First-principles data

Compound & Case & Theory & Remark & Result \\
\hline
amorphous InGaZnO$_4$ with 7.7 oxygen atoms per nm² of its clean surface exchanged for chlorine at 2 Cl per O & surface area of 1.16 nm² per cell & r²SCAN+rVV10 & a rebuilt layer, which a real surface needn't reach; from a provisional projection; one patch of a glass that a learned potential made & mean ICOHP of the intact In–O back bonds before modification, for surface In bonded to 1 Cl of the added atoms -4.01 eV; average In-O back-bond ICOHP after surface modification (unbroken bonds, surface In with 1 added Cl) -3.87 eV \\
F-terminated α-cristobalite SiO$_2$(101) surface (4.9 F/nm²) after adsorption of 4.9 HF molecules per nm² & surface area of 1.63 nm² per cell & r²SCAN+rVV10 & a rebuilt layer, which a real surface needn't reach; from a provisional projection & mean ICOHP of the intact Si–O back bonds before modification, for surface Si bonded to 1 F of the added atoms -9.08 eV; average Si-O back-bond ICOHP after surface modification (unbroken bonds, surface Si with 1 added F) -9.27 eV \\
initially clean anatase TiO$_2$(101) after adsorption of 2.6 HF/nm² & surface area of 1.16 nm² per cell & r²SCAN+rVV10 & from a provisional projection & mean ICOHP of the intact Ti–O back bonds before modification, for surface Ti bonded to 1 F of the added atoms -4.78 eV; average Ti-O back-bond ICOHP after surface modification (unbroken bonds, surface Ti with 1 added F) -3.89 eV \\
initially bare amorphous HfO2, after replacing 10.0 O per nm² by 2 F each & 1.20 nm² cell & r²SCAN+rVV10 & a rebuilt layer, which a real surface needn't reach; from a provisional projection; one patch of a glass that a learned potential made; the slab may be too thin & mean ICOHP of the intact Hf–O back bonds before modification, for surface Hf bonded to 1 F of the added atoms -4.35 eV; average Hf-O back-bond ICOHP after surface modification (unbroken bonds, surface Hf with 1 added F) -4.43 eV \\
hydroxylated rutile SnO2(110), with 4.7 terminal OH and 4.7 bridging OH per nm², after adsorbing 3.1 HCl per nm² & surface area of 1.29 nm² per cell & r²SCAN+rVV10 & from a provisional projection; sensitive to the slab's thickness & mean ICOHP of the intact Sn–O back bonds before modification, for surface Sn bonded to 1 Cl of the added atoms -4.54 eV; average Sn-O back-bond ICOHP after surface modification (unbroken bonds, surface Sn with 1 added Cl) -4.51 eV \\
initially clean m-ZrO$_2$($\bar{1}$11) after O → 2 Cl exchange at 5.3 O sites per nm² & surface area of 1.33 nm² per cell & r²SCAN+rVV10 & a rebuilt layer, which a real surface needn't reach; from a provisional projection & mean ICOHP of the intact Zr–O back bonds before modification, for surface Zr bonded to 1 Cl of the added atoms -4.14 eV; average Zr-O back-bond ICOHP after surface modification (unbroken bonds, surface Zr with 1 added Cl) -4.19 eV \\
initially clean α-Al$_2$O$_3$(0001) surface with 5.1 O atoms per nm² each replaced by 2 Cl & surface area of 1.37 nm² per cell & r²SCAN+rVV10 & a rebuilt layer, which a real surface needn't reach; from a provisional projection & mean ICOHP of the intact Al–O back bonds before modification, for surface Al bonded to 1 Cl of the added atoms -5.25 eV; average Al-O back-bond ICOHP after surface modification (unbroken bonds, surface Al with 1 added Cl) -5.13 eV \\
originally bare MgO(100) in which 8.5 O per nm² were replaced by 2 F apiece & surface area of 1.41 nm² per cell & r²SCAN+rVV10 & a rebuilt layer, which a real surface needn't reach; from a provisional projection & mean ICOHP of the intact Mg–O back bonds before modification, for surface Mg bonded to 1 F of the added atoms -1.41 eV; average Mg-O back-bond ICOHP after surface modification (unbroken bonds, surface Mg with 1 added F) -1.45 eV \\
rearranged bare (010)-oriented beta-Ga$_2$O$_3$ surface that has adsorbed 15.3 × 10¹⁴ HCl molecules/cm² & surface area of 1.37 nm² per cell & r²SCAN+rVV10 & a rebuilt layer, which a real surface needn't reach; from a provisional projection & mean ICOHP of the intact Ga–O back bonds before modification, for surface Ga bonded to 1 Cl of the added atoms -5.10 eV; average Ga-O back-bond ICOHP after surface modification (unbroken bonds, surface Ga with 1 added Cl) -4.71 eV \\
hydroxylated (0001) surface of wurtzite ZnO with 5.6 nm⁻² bridging OH, after F-for-OH exchange of 5.5 nm⁻² & surface area of 1.08 nm² per cell & r²SCAN+rVV10 & from a provisional projection; the polar slab has an unscreened field & mean ICOHP of the intact Zn–O back bonds before modification, for surface Zn bonded to 1 F of the added atoms -2.12 eV; average Zn-O back-bond ICOHP after surface modification (unbroken bonds, surface Zn with 1 added F) -2.14 eV \\
HF-adsorbed hydroxylated hexagonal La$_2$O$_3$(0001) (3.3 HF nm⁻², rearranged OH termination) & surface area of 1.20 nm² per cell & r²SCAN+rVV10 & a rebuilt layer, which a real surface needn't reach; from a provisional projection & mean ICOHP of the intact La–O back bonds before modification, for surface La bonded to 1 F of the added atoms -3.58 eV; average La-O back-bond ICOHP after surface modification (unbroken bonds, surface La with 1 added F) -3.43 eV \\
(111) surface of cubic bixbyite In$_2$O$_3$, initially clean, following adsorption of 6.8 HCl nm⁻² & surface area of 1.78 nm² per cell & r²SCAN+rVV10 & a rebuilt layer, which a real surface needn't reach; from a provisional projection & mean pre-modification ICOHP of the unbroken back bonds to O for a lifted surface In atom that binds 4 added Cl -3.94 eV; mean ICOHP per surviving In–O back bond on the modified surface (lifted surface In bonded to 4 of the added Cl atoms) -3.89 eV \\